First-principles data

1. tetragonal Ag5Pt3 [P4/mmm]: PET-OMAD-S (machine-learned potential) bulk modulus K 151 GPa
2. MoVS2Se2 [P-6m2], neutral Mo-on-Se antisite, 24-atom cell: r2SCAN (remark: doubtful) density of states N(E) averaged over approximately EF ± 0.4 eV 0.376 states/eV per atom, spin polarization P close to the Fermi level 6.41 %, total spin moment per cell 3.786 μB, largest atomic spin magnetic moment 2.230 μB
3. tetragonal WCaO4, Pb incorporated on the Ca sublattice (Pb_Ca), dopant: Pb, 12.5%: HSE06 lattice parameter a 5.294 Å, unit-cell parameter c 11.50 Å, average of the 8 shortest interatomic distances from the doping site 2.580 Å, volumetric strain based on volume per atom 2.045 %
4. α-quartz GeO2 [P3121], Ni substituting for Ge, 16.7% Ni: PBEsol+U total spin moment per cell 4 μB, largest atomic spin magnetic moment 2.119 μB
5. monoclinic CdAg2SiSe3Te [Cm], Cu incorporated on the Cd sublattice (Cu_Cd), substituted fraction x = 1/4: PBEsol calculated widest band gap in the vicinity of the Fermi level 0.280 eV, calculated occupied-unoccupied gap 0.000 eV
6. moissanite-6H (SiC), Ge incorporated on the C sublattice (Ge_C) (site 3 of 3), substituted fraction x = 1/24: HSE06 (remark: doubtful: it includes the strain energy of another functional's geometry) ΔE_sub 5.2 eV
7. tetragonal In7Pd2Ca [I4/mmm]: r²SCAN+SOC (remark: doubtful: it includes the strain energy of another functional's geometry) formation energy from the elements -0.5 eV atom⁻¹
8. ScTi4In5 [P4/mmm], (110) surface, 8.5 Å film: r2SCAN density of states N(E) averaged over approximately EF ± 0.2 eV 0.531 states/eV per atom
9. TiMoS4 [Cm], sheet, 1 layer: HSE06+D3(BJ) calculated lowest direct bandgap 0.485 eV
10. orthorhombic Cu4Ti [Pnma], (100) face, 4.5 Å slab: r2SCAN surface energy 1.7 J/m^2
11. orthorhombic IrMgP [Pnma], (100) face, 6.4 Å slab: r2SCAN average nearest-neighbor distance 2.387 Å, slab thickness d between the centres of the outermost atoms 6.891 Å, minimum interatomic distance 2.236 Å
12. monoclinic GaGdO3 [C2/m]: ωB97X magnetic moment per atom 1.4 Bohr magnetons per atom